compound & space group & method & result \\
\hline
Al$_{2}$CoMn & P4/mmm & DFT (r2SCAN) & E$_{f}$ -0.4 eV/atom \\
Al$_{4}$BeMgN$_{8}$Si$_{2}$ & P1 & DFT (r2SCAN) & cell volume per atom 10 Å3/atom \\